Task: estimate the r2SCAN+rVV10 result for a surface Ti atom (bonded to 7 Si, and to O of the adsorbate; 0.1 Å below the adsorbate-free surface's top heavy atom) beside reacted W(CO)6 (split into C6O5W (on Si and Ti) and O (on Si and Ti)) on bare C54-phase TiSi2(001) (coverage 0.64 per nm²) (remark: the thin slab distorts; the surface is metastable, as it has a lower form; other products may be lower).
Answer: d_min(Ti–Si) 2.52 angstrom, max. Ti-Si bond distance 2.81 angstrom and substrate–adsorbate bond distance d(Ti–O) 2.14 angstrom